Simulation summary

compound & symmetry & method & result \\
\hline
Cs2KP & P63/mmc & r2SCAN+rVV10 & Cs 5p orbital occupancy per atom 5.9; DOS-weighted average of E − E_VBM over occupied Cs 5p states -9.94 eV; K 3p orbital occupancy per atom 6.0; DOS-weighted average of E − E_VBM over occupied K 3p states -14.91 eV; P 3p orbital occupancy per atom 4.8; DOS-weighted average of E − E_VBM over occupied P 3p states -0.37 eV \\
NH4YbP2O7 & No. 14 & r²SCAN & shortest N–H bond length 1.02 angstrom; shortest P–O bond length 1.50 angstrom; shortest Yb–O bond length 2.17 angstrom \\
Ba3Ge2Bi & No. 26 & r²SCAN & Ge–Ge nearest-neighbor distance 2.58 angstrom; shortest Ba–Ge bond length 3.35 angstrom; shortest Ba–Bi bond length 3.59 angstrom \\
In2CuMg & No. 63 & r²SCAN & magnesium electric field gradient (V_zz) -1.20 ×10²¹ V/m²; Mg quadrupolar asymmetry parameter η_Q 0.93; magnitude of the Mg quadrupole coupling constant 5.79 MHz; highest Mg NQR frequency 1.55 MHz; copper electric field gradient (V_zz) -0.50 ×10²¹ V/m²; Cu quadrupolar asymmetry parameter η_Q 0.81 \\
cubic perovskite PdRbF3 & - & r²SCAN & Rb 4p orbital occupancy per atom 6.0; DOS-weighted average of E − E_VBM over occupied Rb 4p states -9.08 eV; Pd 4d orbital occupancy per atom 8.3; DOS-weighted average of E − E_VBM over occupied Pd 4d states -1.56 eV; F 2p orbital occupancy per atom 5.7; DOS-weighted average of E − E_VBM over occupied F 2p states -3.76 eV \\
Ir6Ba4O19 & No. 197 & r²SCAN & ratio of bulk modulus to shear modulus 2.51; compressional wave velocity 4.84 km s⁻¹; shear wave velocity 2.47 km s⁻¹; mean sound speed 2.77 km s⁻¹; T_D 338 K; amorphous limit of the lattice thermal conductivity 0.92 W/(m·K) \\
InIrHo4 & No. 216 & r²SCAN & ε_2 at 3 eV excluding the intraband (Drude) term 15; ε_2 at 5 eV excluding the intraband (Drude) term 8.7 \\
Y6Cu5Zn & Cmmm & r²SCAN & CIELAB lightness 69; CIELAB red-green coordinate a* 2; b* (CIELAB color) 4; metric chroma C*_ab 4 \\
YRh2Ir & R-3m & r²SCAN & ρ 11.7 g/cm3 \\
Ga5RhSc & No. 123 & r²SCAN & avg. Im ε_inter for λ from 800 to 2500 nm 28 \\
UIn2PbCl8 & No. 10 & r2SCAN+rVV10 & shortest U–Cl bond length 2.57 angstrom; shortest Pb–Cl bond length 2.85 angstrom; shortest In–Cl bond length 2.92 angstrom \\
Al2ZnS4 & No. 111 & r²SCAN & average net Bader charge per Zn atom 0.97 e; average net Bader charge per Al atom 2.34 e; average net Bader charge per S atom -1.41 e \\
PtRhB & No. 43 & r²SCAN & average volume per atom 12.2 Å^3/atom \\
Au6TiSc5 & No. 71 & r²SCAN & average volume per atom 19.1 Å^3/atom \\
CrSb2Se4 & C2/m & r2SCAN+rVV10 & ρλ product along the least favorable axis 156 ×10⁻¹⁶ Ω m²; degree of spin polarization of the current 100 % \\
CoCaF5 & No. 14 & r2SCAN+U shifted to the HSE06 gap & long-wavelength refractive index 1.52; clamped-ion dielectric permittivity ε(∞) 2.30; refractive index at 589 nm 1.54; optical birefringence (λ → ∞) 0.049; optical anisotropy Δn (589 nm) 0.056; reciprocal dispersive power 31 \\
Ba4ZnTiTa2O12 & I41/amd & r2SCAN shifted to the HSE06 gap & long-wavelength refractive index 2.13; clamped-ion dielectric permittivity ε(∞) 4.54; refractive index at 589 nm 2.19; optical birefringence (λ → ∞) 0.011; optical anisotropy Δn (589 nm) 0.012; reciprocal dispersive power 27 \\
InNi7Ca2P3 & No. 119 & r²SCAN & average net Bader charge per Ca atom 1.38 e; average net Bader charge per Ni atom -0.11 e; average net Bader charge per In atom 0.48 e; average net Bader charge per P atom -0.81 e \\
Rh2CoSe4 & No. 12 & r²SCAN & volume scaling exponent of the magnetic moment 0.54; hydrostatic bulk modulus 80.4 GPa \\
Zn2TlRbBr6 & No. 15 & r2SCAN+rVV10 & mean Rb Bader volume 30.0 Å^3; mean Tl Bader volume 32.1 Å^3; mean Zn Bader volume 13.2 Å^3; mean Br Bader volume 39.4 Å^3 \\
Pd14Y2B5 & No. 141 & r²SCAN & plasma frequency 2.58 eV; √⟨v_F²⟩ 3.29 ×10⁵ m/s; resistivity–mean free path product (ρλ) 26.0 ×10⁻¹⁶ Ω m²; ħω_p,min 1.83 eV; ħω_p (max) 2.88 eV; resistivity × MFP along the best axis 21.0 ×10⁻¹⁶ Ω m² \\
Pd2SrB2C & No. 139 & r²SCAN & magnitude of the Pd quadrupole coupling constant 196 MHz; highest Pd NQR frequency 58.9 MHz; boron electric field gradient (V_zz) -1.97 ×10²¹ V/m²; B quadrupolar asymmetry parameter η_Q 0.00; magnitude of the B quadrupole coupling constant 1.93 MHz; highest B NQR frequency 0.965 MHz \\
Ni6HfSc5 & No. 71 & r²SCAN & ρλ product along the least favorable axis 9.93 ×10⁻¹⁶ Ω m² \\
TlNaS3 & No. 8 & r2SCAN+rVV10 & electron DOS effective mass 0.70 m₀; CB effective density of states at room temperature 1.5e+19 per cm³; energy separation to the next conduction band 1.86 eV; hole effective mass m_p* 2.3 m₀; m_dh* 3.8 m₀; effective valence band density of states (300 K) 1.9e+20 per cm³ \\